NiHfTeO6 (P-31c) was studied in r2SCAN+U, where its EFG tensor eigenvalue Vzz for Ni equals -0.31 ×10²¹ V/m², its EFG asymmetry (Ni) equals 0.00, its Ni NQCC (absolute value) equals 1.22 MHz, its highest Ni NQR frequency equals 0.609 MHz, its EFG tensor eigenvalue Vzz for Hf equals 25.3 ×10²¹ V/m² and its EFG asymmetry (Hf) equals 0.00.
Ca2Nb2O7 (Cmc21) was studied in r2SCAN shifted to the HSE06 gap, where its static index of refraction (electronic only) equals 2.06, its high-frequency dielectric constant equals 4.26, its refractive index n (λ = 589 nm) equals 2.12, its zero-frequency electronic birefringence Δn(0) equals 0.028, its double refraction for 589 nm light equals 0.027 and its Abbe's number equals 29. Measurements on Ca2Nb2O7 (P21) find a refractive index of 1.97 (single crystal, least principal value).
Mn2NiGe (P4/mmm) was studied in r2SCAN, where its total magnetic moment per atom equals 0.0 μ_B/atom.
C10H10Na2O8S2 (P2_1/c) was studied in r2SCAN+rVV10, where its me* equals 3.40 m₀.
Within r2SCAN, Mg6PdCd2 (P-62m) is found to have a 450 nm reflectance of 82 %, a 550 nm reflectance of 80 %, a 633 nm reflectance of 79 % and a 650 nm reflectance of 79 %.
Rb2KTiBr6 (Pmmn) was studied in r2SCAN+U+rVV10, where its magnetic moment at the Ti site equals 0.88 Bohr magnetons.
Within r2SCAN+rVV10, Rb2TlBiBr6 (P2_1/c) is found to have a number of 4p electrons per rubidium atom in filled states of 6.0, a mean energy of the filled rubidium 4p states measured from the valence band edge of -10.09 eV, a number of 6s electrons per thallium atom in filled states of 1.9, a mean energy of the filled thallium 6s states measured from the valence band edge of -3.91 eV, a number of 6p electrons per thallium atom in filled states of 0.9 and a number of 6s electrons per bismuth atom in filled states of 2.0.
TaNiRuRh (Pmmm) was studied in r2SCAN, where its average interband dielectric loss factor ε″ over the 800–2500 nm band equals 37.
Within r2SCAN+U, MgMnSc2O6 (R-3) is found to have an EFG tensor eigenvalue Vzz for O of 5.92 ×10²¹ V/m², an EFG asymmetry (O) of 0.32, an O NQCC (absolute value) of 3.67 MHz and a highest O NQR frequency of 1.08 MHz.
Na3BeO3 (P2_1/c) was studied in r2SCAN, where its formation energy from the elements equals -1.8 eV per atom.
Sr3Rh2Ga2 (Pbcm) was studied in r2SCAN, where its shortest Rh–Ga bond length equals 2.56 Å, its shortest Sr–Rh bond length equals 3.04 Å and its shortest Sr–Ga bond length equals 3.05 Å.
Hf4C2SeS (P-6m2) was studied in r2SCAN, where its incompressibility equals 175 GPa.
Within r2SCAN+rVV10, Hg2InCl (Cmcm) is found to have a formation energy from the elements of -0.5 eV per atom.
Within r2SCAN, MnCoRuSn (F-43m) is found to have a number of 5s electrons per tin atom in filled states of 1.3, a mean energy of the filled tin 5s states measured from the Fermi level of -8.79 eV, a number of 5p electrons per tin atom in filled states of 3.0 and a mean energy of the filled tin 5p states measured from the Fermi level of -4.24 eV.
Within r2SCAN+rVV10, BaAu3Bi (C2/m) is found to have a ρλ product along the least favorable axis of 87.7 ×10⁻¹⁶ Ω m².
Ta6NbRu (I4/mmm) was studied in r2SCAN, where its elastic stiffness constant C11 equals 311 GPa, its elastic stiffness constant C12 equals 178 GPa, its elastic stiffness constant C13 equals 164 GPa, its elastic stiffness constant C33 equals 313 GPa, its elastic stiffness constant C44 equals 68.0 GPa and its elastic stiffness constant C66 equals 86.3 GPa.
LaCo4Ge2 (P42/mnm) was studied in r2SCAN, where its formation energy from the elements equals -0.2 eV per atom.
Within r2SCAN+rVV10 shifted to the HSE06 gap, Cs3NbOS3 (R3m) is found to have a refractive index at 589 nm (E ⊥ c) of 2.11 and a n (E ∥ c, λ = 589 nm) of 1.96.
NaTi2(P2O7)2 (P1) was studied in r2SCAN+U, where its effective valence band density of states (300 K) equals 6.4e+20 per cm³, its energy separation to the next valence band of the same spin equals 2.57 eV and its magnitude of the VBM offset between spin channels equals 2.61 eV.
Within r2SCAN, Ag4Zn2Al3 (C2/m) is found to have an elastic stiffness constant C46 of 5.4 GPa.
Within r2SCAN+U, CrGeVO6 (P4_2nm) is found to have an average volume of chromium atoms by Bader partitioning of 7.5 Å^3, an average volume of germanium atoms by Bader partitioning of 6.0 Å^3, an average volume of vanadium atoms by Bader partitioning of 6.2 Å^3 and an average volume of oxygen atoms by Bader partitioning of 11.2 Å^3.
Within r2SCAN+rVV10 shifted to the HSE06 gap, potassium pyruvate (P2_1/c) is found to have a n (λ = 589 nm, E at 35° to a) of 1.46, an index of refraction at 589 nm for light polarized 41° from the c-axis of 1.53 and a n (E ∥ b, λ = 589 nm) of 1.65.
Within r2SCAN, La3YIr8 (R3m) is found to have a formation energy from the elements of -0.8 eV per atom.
Within r2SCAN, Pd8Bi2P (Immm) is found to have a hyperbolic spectral bandwidth Δ(ħω) of 0.00 eV and an average interband dielectric loss factor ε″ over the 800–2500 nm band of 35.